DFT results

At the r²SCAN level, a Zn atom (bonded to 4 O; 2.50 Å from the defect) at interstitial H (charge +1; as a hydroxyl; nearest metals Zn at 2.4 Å, Zn at 2.5 Å, Zn at 2.6 Å, In at 2.7 Å and Zn at 2.9 Å) in amorphous InGaZnO4 (remark: such values missed their lab check; a learned potential made the glass; includes a lasting rearrangement of the glass) shows a ⁶⁷Zn NMR quadrupolar coupling parameter C_Q of -18.7 MHz and an EFG tensor asymmetry of 0.40.